Calculated properties

| formula | symmetry | case | functional | remark | result |
|---|---|---|---|---|---|
| B5Al2Sb7 | I-4m2 | - | GGA-PBEsol | - | volume 21 A^3/atom |
| TiNi2Pd2Cu3 | #99 | - | PET-OMat-S (machine-learned potential) | - | shear modulus (VRH average) 66.06 GPa; Hill-averaged Young's modulus 174.8 GPa; stiffness matrix element C11 236.8 GPa; stiffness matrix element C12 114.8 GPa; stiffness matrix element C13 145.4 GPa; stiffness matrix element C33 196.5 GPa |
| Sn3GeO8 | #47 | (010) plane strained biaxially by +1%, remaining dimensions unchanged | rigid-ion Morse (force field) | - | strain-induced change in total energy 3.859 meV per atom; ⟨σ_∥⟩ (tension positive) 5.322 GPa |
| CaCuZnGe2 | I-4m2 | - | GGA-PBEsol | - | lowest Γ-point phonon frequency excluding acoustic modes (imaginary reported as negative) 49.23 cm^-1 |
| MoO2 | #205 | +3.6% [001]/[110] shear strain | r2SCAN-L | - | net spin moment 0.7 Bohr magnetons per atom |
| LiMoPO | #51 | - | OFR2 | doubtful: the cell isn't fully relaxed | D(E) averaged from about 0.2 eV below to about 0.2 eV above E_F 0.620 states/eV per atom |
| NdScOS2 | #129 | - | HSE | - | maximum atom-resolved spin moment 2.820 μ_B |
| NS3F | #7 | - | r2SCAN+D3(BJ) | - | formation energy -0.2 eV/atom |
| Na2HgSnSe4 | #121 | - | HLE16 | - | average high-frequency dielectric constant 6.035; static refractive index n(0) averaged over directions 2.457 |
| In3AlAs2Sb2 | #25 | - | r²SCAN | - | formation energy -0.3 eV/atom |
| Fe4PtNi3 | C2/m | - | SevenNet-0 (machine-learned potential) | - | formation energy -0.1 eV/atom |
| BaSrCa2S8 | P422 | - | SCAN | doubtful: it includes the strain energy of another functional's geometry | formation energy -1.6 eV/atom |